Computed values

When electrons in wurtzite BP in P63mc is calculated with PBEsol on HSE06 bands, the μ_drift (300 K) is 3700 cm2/V·s, the weighted mobility (T = 300 K) is 1500 cm2/V·s, the diffusivity D (T = 300 K) is 96 cm²/s, the τ_m(300 K) is 690 fs, the acoustic-mode share of the electrical resistance to the nearest 5 per cent is 60 and the conductivity effective mass m*_c at T = 300 K is 0.33 m₀.
We ran r2SCAN on BaGeTeO6 in P-6c2 and found that its Kurtz–Perry effective second-harmonic generation coefficient d_KP is 0.89 pm/V, its largest second-harmonic generation d coefficient for all-parallel polarisations is 1.30 pm/V and its Miller's delta is 0.078 pm/V.